Calculated properties

Calculations on BaLa2MoO6 [P21] with r2SCAN yield a compression modulus of 138 GPa.

Calculations on Ru₂P (diruthenium phosphide) [Fm-3m] with r2SCAN yield a compression modulus of 265 GPa.

With r2SCAN, we obtain for Rh₄SbTe₃ [P-6m2] a compression modulus of 139 GPa.

Calculations on Mg₂Rh₅ZnB₂ [P4/mbm] with r2SCAN yield a compression modulus of 191 GPa.

Calculations on Li11FeCr2Ti4O18 [C2/m] with r²SCAN+U yield a compression modulus of 123 GPa.

Calculations on Sr₂CaY₂Fe₂Nb₂As₂N₆S [I4/mmm] with r2SCAN yield a compression modulus of 98 GPa.

With r2SCAN, we obtain for Ca3O2Br2 [C2/m] a compression modulus of 44 GPa.

Calculations on TaMo2O6 [P-421m] with r²SCAN+U yield a compression modulus of 235 GPa.

With r2SCAN, we obtain for Cs₃(TeO₃)I [P3] a compression modulus of 7 GPa.

With r²SCAN+rVV10, we obtain for Mg₂Al₂Se₅ [P-3m1] a compression modulus of 40 GPa.

Calculations on CrOs₂Rh₂ [R-3m] with r2SCAN yield a compression modulus of 277 GPa.

Calculations on Nb₅O₇ [P4/mmm] with r2SCAN yield a compression modulus of 229 GPa.

Calculations on YMoO₃ [Pnma] with r²SCAN+U yield a compression modulus of 186 GPa.

Calculations on YPdAs [Pnma] with r²SCAN+rVV10 yield a compression modulus of 120 GPa.

With r²SCAN+rVV10, we obtain for HfHO [P4/nmm] a compression modulus of 190 GPa.

Calculations on CoAlB₃O₇(OH) [Fmm2] with r2SCAN yield a compression modulus of 253 GPa.

Calculations on Hf7Fe6Ge6H8 [I4/mmm] with r2SCAN yield a compression modulus of 151 GPa.

Calculations on Ba4Mn2ScSbO10F [I41md] with r2SCAN yield a compression modulus of 124 GPa.

With r2SCAN, we obtain for LiMn₂F₉ [P321] a compression modulus of 28 GPa.

Calculations on Ba₄SnIr₂O₁₂ [R-3m] with r2SCAN yield a compression modulus of 114 GPa.

With r2SCAN, we obtain for GaGe2Te [P-3m1] a compression modulus of 27 GPa.

With PBEsol, we obtain for ZrTa₃Fe₇Co [P3m1] a compression modulus of 221 GPa.

Calculations on Ba₃Mn₄Hg₂As₄ [P-3m1] with r2SCAN yield a compression modulus of 46 GPa.

Calculations on Rh₂VO₆ [P4₂/mnm] with r2SCAN yield a compression modulus of 259 GPa.

Calculations on La₂MoO₆ [P-1] with r2SCAN yield a compression modulus of 106 GPa.

Calculations on Sr₃PbS [Cmcm] with r2SCAN yield a compression modulus of 32 GPa.

With r2SCAN, we obtain for Lu₃Sc₅Ni₈ [Pm-3m] a compression modulus of 111 GPa.

With r2SCAN, we obtain for Nb2V4O9 [P3c1] a compression modulus of 183 GPa.

With PBEsol, we obtain for MgV₂S₃ [R-3c] a compression modulus of 97 GPa.

Calculations on Ca₅Fe₆O₁₄ [Cmc2₁] with r2SCAN yield a compression modulus of 91 GPa.

With r2SCAN, we obtain for MgB7 [Imma] a compression modulus of 190 GPa.

Calculations on InGeSb [Pmn2₁] with r²SCAN+rVV10 yield a compression modulus of 50 GPa.